{"formula": "hexagonal AgHF2", "sg": "#194", "case": "+2.4% biaxial strain in the (0001) plane", "xc": "DFT-HSE06", "calculated minimum direct band gap [eV]": 3.728, "direction-averaged hole mass m_h (harmonic mean) [m0]": 4.522, "energy relative to the unstrained structure [meV/atom]": 1.769, "average of the two in-plane principal stresses (tension taken as positive) [GPa]": 0.815}